DFT results

With r2SCAN+rVV10, we obtain for 2H-niobium diselenide a shear modulus G of 27.0 GPa, a modulus of elasticity in tension of 67.4 GPa, a Poisson coefficient of 0.25, a crystal density of 6.21 g/cc, a K of 34.2 GPa and an elastic anisotropy (universal index) of 3.5. Experiment gives NbSe2 (P63/mmc) a density of 6.3 g/cm³ (hexagonal, 298 K) and a bulk modulus of 41 GPa.
With r2SCAN+rVV10, we obtain for Tl3YBi2Te6 (C2/m) an energy above the hull (EAH) of 6 meV/atom, an atomisation energy per atom of 3.27 eV/atom, a crystal density of 7.53 g/cc and a formation energy E_f calculated with spin–orbit coupling (SOC) of -0.567 eV/atom.